{"compound": "Ru3CuO8", "space_group": "Cmmm", "method": "r2SCAN+U", "increase in the magnetic moments when the cell volume grows by 1% [%]": 2.05}
{"compound": "Pt2Fe5", "space_group": "R-3m", "method": "r2SCAN", "increase in the magnetic moments when the cell volume grows by 1% [%]": 0.39}
{"compound": "InRh4Fe3", "space_group": "Im-3m", "method": "r2SCAN", "increase in the magnetic moments when the cell volume grows by 1% [%]": 0.24}